DFT results

O interstitial in 1:1:4 (In:Ga:Zn) amorphous In-Ga-Zn oxide, at a site where it rests at charge 0 as a peroxide ion, with O bonded to Zn at 2.00 Å, In at 2.23 Å, and O bonded to Zn at 1.97 Å, Zn at 1.98 Å by DD-PBE0 (remark: a learned potential made the glass; not checked against measurements, and a related check on crystals missed; one site in one model; includes a lasting rearrangement of the glass) → transition level below conduction band (0/-2) 1.41 eV, transition level above valence band (0/-2) 1.89 eV
F on O's site in amorphous In-Ga-Zn oxide (In:Ga:Zn = 2:1:2), at an O site originally bonded to Zn at 1.97 Å, In at 2.04 Å, In at 2.09 Å by HISS (remark: a learned potential made the glass; not checked against measurements; one site in one model) → transition level below conduction band (+1/-1) -1.26 eV
one N atom replacing one O atom in amorphous Ga-Zn oxide (Ga:Zn atomic ratio 1:2), at an O site originally bonded to Ga at 1.89 Å, Zn at 1.96 Å, Zn at 2.01 Å, Zn at 2.02 Å by DD-PBE0 (remark: a learned potential made the glass; not checked against measurements, and a related check on crystals missed; a single hole may be bound too weakly; one site in one model) → transition level below conduction band (+1/0) 1.26 eV, transition level below conduction band (0/-1) 1.45 eV, transition level above valence band (+1/0) 2.77 eV, transition level above valence band (0/-1) 2.58 eV
hole-induced peroxide defect (self-trapped holes, net charge +2) in amorphous In-Ga-Zn oxide of atomic ratio In:Ga:Zn = 1:3:2, on atoms within a few Å of an O site at the top of the valence band, originally bonded to Zn at 1.90 Å, Zn at 1.91 Å, In at 2.06 Å by r²SCAN (remark: a learned potential made the glass; not checked against measurements, and a related check on crystals missed; one site in one model; the holes would rather be in the valence band) → transition level below conduction band (+2/0) 1.97 eV, transition level above valence band (+2/0) -0.33 eV
interstitial O$_2$ molecule in a-InGaZnO of composition In:Ga:Zn = 1:3:6, at a site beside a void where it rests at charge 0 as a triplet O2 molecule, with O bonded to no metal, and O bonded to no metal by HSE06 (remark: a learned potential made the glass; not checked against measurements, and a related check on crystals missed; one site in one model) → transition level below conduction band (0/-1) 1.11 eV
one N atom replacing one O atom in amorphous In-Ga oxide (In:Ga atomic ratio 1:1), at an O site originally bonded to Ga at 1.90 Å, Ga at 1.92 Å, In at 2.24 Å by HISS (remark: a learned potential made the glass; not checked against measurements, and a related check on crystals missed; a single hole may be bound too weakly; one site in one model; may include the glass's own relaxation) → transition level below conduction band (0/-1) 1.12 eV, transition level above valence band (0/-1) 2.49 eV
one Cl atom replacing one O atom in amorphous In-Ga oxide (In:Ga atomic ratio 3:1), at an O site originally bonded to Ga at 1.81 Å, Ga at 1.99 Å, In at 2.10 Å by HSE06 (relaxed in HSE06) (remark: a learned potential made the glass; not checked against measurements; one site in one model; the ion has left its site, so it's more like an interstitial near a neutral vacancy) → transition level below conduction band (+1/-1) -0.45 eV
Bi adsorbed on free-standing single-layer h-BN by HSE06 (remark: the conduction band edge is a weakly bound state; such values missed their lab check) → transition level below conduction band (+1/0) 5.13 eV, transition level below conduction band (0/-1) 0.60 eV